When DyScS3 (Pnma) is calculated with r2SCAN, the volumetric mass density is 4.76 g cm⁻³ and the energy above the convex hull of competing phases is 3 meV per atom.
We ran r2SCAN on La3PbB (Pm-3m) and found that its volumetric mass density is 6.89 g cm⁻³, its energy above the convex hull of competing phases is 126 meV per atom, its cohesive energy Ec is 4.59 eV per atom and its DOS(EF) is 0.34 per eV per atom.
We ran r2SCAN+rVV10 on ZrSi2N4 (P-3m1) and found that its volumetric mass density is 4.38 g cm⁻³, its energy above the convex hull of competing phases is 254 meV per atom and its cohesive energy Ec is 6.24 eV per atom.
When Mg2ZnCl6 (P-31m) is calculated with r2SCAN, the volumetric mass density is 2.63 g cm⁻³, the energy above the convex hull of competing phases is 15 meV per atom and the cohesive energy Ec is 3.30 eV per atom.
We ran optB86b-vdW on Pb(AsF6)F3 (C2/c) and found that its volumetric mass density is 4.87 g cm⁻³ and its energy above the convex hull of competing phases is 24 meV per atom.
We ran PBE on LaRuGe (P4/nmm) and found that its volumetric mass density is 7.74 g cm⁻³, its energy above the convex hull of competing phases is -28 meV per atom, its cohesive energy Ec is 5.58 eV per atom and its DOS(EF) is 0.84 per eV per atom.
We ran r2SCAN+rVV10 on Ba2CaF6 (P-3) and found that its volumetric mass density is 4.91 g cm⁻³ and its cohesive energy Ec is 5.55 eV per atom.
We ran PBE on LaAu (Pnma) and found that its volumetric mass density is 9.98 g cm⁻³, its energy above the convex hull of competing phases is -67 meV per atom, its cohesive energy Ec is 4.47 eV per atom and its DOS(EF) is 0.81 per eV per atom.
When Li2PdCl6 (R-3) is calculated with vdW-DF-cx, the volumetric mass density is 2.91 g cm⁻³.
We ran r2SCAN on 2H-YCuO2 (P6_3/mmc) and found that its volumetric mass density is 5.00 g cm⁻³, its energy above the convex hull of competing phases is 20 meV per atom and its cohesive energy Ec is 6.02 eV per atom.
We ran r2SCAN on RaCuSi (P2_13) and found that its volumetric mass density is 6.92 g cm⁻³, its cohesive energy Ec is 3.57 eV per atom and its DOS(EF) is 0.345 per eV per atom.
We ran r2SCAN on Ti3Nb2Sn3 (P63/mcm) and found that its volumetric mass density is 7.22 g cm⁻³, its energy above the convex hull of competing phases is 64 meV per atom, its cohesive energy Ec is 4.87 eV per atom and its DOS(EF) is 0.75 per eV per atom.
We ran r2SCAN on Ba3CaNd8Pd4O20 (I4/m) (NM calculation) and found that its volumetric mass density is 7.30 g cm⁻³.
When OsIr2B2 (I4/mmm) is calculated with LDA, the volumetric mass density is 18.18 g cm⁻³ and the DOS(EF) is 0.55 per eV per atom.
When CeP2 (P21/c) is calculated with r2SCAN+rVV10, the volumetric mass density is 5.22 g cm⁻³, the energy above the convex hull of competing phases is -11 meV per atom, the cohesive energy Ec is 5.02 eV per atom and the DOS(EF) is 0.38 per eV per atom.
As measured, ZnAl2S4 (P63mc) has a density of 2.6 g/cm³. When ZnAl2S4 (P2_1/m) is calculated with r2SCAN+rVV10, the volumetric mass density is 2.99 g cm⁻³ and the cohesive energy Ec is 4.25 eV per atom.
When RuPtP (Pnma) is calculated with r2SCAN, the volumetric mass density is 12.45 g cm⁻³, the energy above the convex hull of competing phases is -86 meV per atom, the cohesive energy Ec is 5.69 eV per atom and the DOS(EF) is 0.30 per eV per atom.
When NbO2Br (Pmn21) is calculated with r2SCAN+rVV10, the volumetric mass density is 4.12 g cm⁻³, the energy above the convex hull of competing phases is 163 meV per atom and the cohesive energy Ec is 5.70 eV per atom.
When Ba2Ni2Ga3Al (Cm) is calculated with r2SCAN, the volumetric mass density is 5.90 g cm⁻³, the energy above the convex hull of competing phases is 76 meV per atom, the cohesive energy Ec is 3.64 eV per atom and the DOS(EF) is 0.57 per eV per atom.
Experimentally, LiHS (P42/mmc) has a density of 1.38 g/cm³. We ran r2SCAN+rVV10 on LiHS (P4/nmm) and found that its volumetric mass density is 1.38 g cm⁻³, its energy above the convex hull of competing phases is 34 meV per atom and its cohesive energy Ec is 3.18 eV per atom.
When TlScO2 (R-3m) is calculated with r2SCAN, the volumetric mass density is 8.01 g cm⁻³, the energy above the convex hull of competing phases is 106 meV per atom and the cohesive energy Ec is 5.50 eV per atom.
We ran r2SCAN on RhTe4 (P2_1/c) and found that its volumetric mass density is 7.13 g cm⁻³, its energy above the convex hull of competing phases is 45 meV per atom, its cohesive energy Ec is 3.15 eV per atom and its DOS(EF) is 0.30 per eV per atom.
We ran r2SCAN+rVV10 on Cs2PdPt2S4 (Fmmm) and found that its volumetric mass density is 6.29 g cm⁻³.
We ran r2SCAN+rVV10 on CsSrBr3 (Pnma) and found that its volumetric mass density is 3.84 g cm⁻³ and its cohesive energy Ec is 3.72 eV per atom.
When ZrOSe (P4/nmm) is calculated with r2SCAN, the volumetric mass density is 6.86 g cm⁻³, the energy above the convex hull of competing phases is 58 meV per atom and the cohesive energy Ec is 6.29 eV per atom.
In the lab, Sr2P2O7 (α, Pna21) shows a density of 3.65 g/cm³ (X-ray). When Sr2P2O7 (Pnma) is calculated with r2SCAN, the volumetric mass density is 3.65 g cm⁻³, the energy above the convex hull of competing phases is -23 meV per atom and the cohesive energy Ec is 5.77 eV per atom.
As measured, PtCu (hongshiite, R-3m) has a density of 15.75 g/cm³. When L11 PtCu (R-3m) is calculated with r2SCAN, the volumetric mass density is 15.77 g cm⁻³, the energy above the convex hull of competing phases is -24 meV per atom, the cohesive energy Ec is 4.97 eV per atom and the DOS(EF) is 0.38 per eV per atom.
As measured, In2O3 (Ia-3) has a cohesive energy of 4.49 eV per atom. As measured, In2O3 (cubic, Ia-3) has a density of 7.18 g/cm³ (298 K). We ran r2SCAN+rVV10 on In2O3 (P-3m1) and found that its volumetric mass density is 7.56 g cm⁻³ and its cohesive energy Ec is 4.52 eV per atom.
Experiment gives PbTiO3 (P4mm) a density of 7.9 g/cm³ (single crystal). We ran LDA on PbTiO3 (P4mm) and found that its volumetric mass density is 8.35 g cm⁻³.
We ran rev-vdW-DF2 on Te3I (C2/m) and found that its volumetric mass density is 6.04 g cm⁻³, its energy above the convex hull of competing phases is 81 meV per atom and its DOS(EF) is 0.50 per eV per atom.
When Th2Ni (I4/mcm) is calculated with PBE, the volumetric mass density is 11.70 g cm⁻³, the energy above the convex hull of competing phases is 45 meV per atom, the cohesive energy Ec is 6.04 eV per atom and the DOS(EF) is 1.07 per eV per atom.
We ran r2SCAN on CaIF (P4/nmm) and found that its volumetric mass density is 4.12 g cm⁻³, its energy above the convex hull of competing phases is -1 meV per atom and its cohesive energy Ec is 4.46 eV per atom.